hexagonal Laves phase SmOs2: theory against experiment

Lattice constant c
- measured: 8.879 Å (C14)
- calculated, PBEsol: 8.788 Å

Net moment
- measured: 0.067 μB (saturation moment per atom, MgZn2 type, 0 K)
- calculated, PBEsol: 1.712 μB/atom

Lattice constant a
- measured: 5.336 Å (C14)
- calculated, PBEsol: 5.294 Å